DFT results

[DFT (r2SCAN)] Zr4AlGeC2 (space group #187): Im ε_inter at ħω = 0.5 eV = 31, Im ε_inter at ħω = 0.75 eV = 30, Im ε_inter at ħω = 1 eV = 31, Im ε_inter at ħω = 1.25 eV = 25, Im ε_inter at ħω = 1.5 eV = 23, Im ε_inter at ħω = 2 eV = 15
[DFT (r2SCAN)] LaAu2Ga2 (space group #139): Im ε_inter at ħω = 0.5 eV = 44, Im ε_inter at ħω = 0.75 eV = 33, Im ε_inter at ħω = 1 eV = 28, Im ε_inter at ħω = 1.25 eV = 29, Im ε_inter at ħω = 1.5 eV = 25, Im ε_inter at ħω = 2 eV = 16
[DFT (r2SCAN)] Ba2BiRhO6 (space group Fm-3m): Im ε_inter at ħω = 0.5 eV = 7.4, Im ε_inter at ħω = 0.75 eV = 1.6, Im ε_inter at ħω = 1 eV = 0.80, Im ε_inter at ħω = 1.25 eV = 0.48, Im ε_inter at ħω = 1.5 eV = 0.84, Im ε_inter at ħω = 2 eV = 9.2
[DFT (r2SCAN)] Au4GeP10 (space group R3m): Im ε_inter at ħω = 3 eV = 15, Im ε_inter at ħω = 5 eV = 12